First-principles data

We ran r²SCAN+SOC on the (010) surface of SnHgS2 in P-1 (10.4 Å film) and found that its workfunction is 5.26 eV.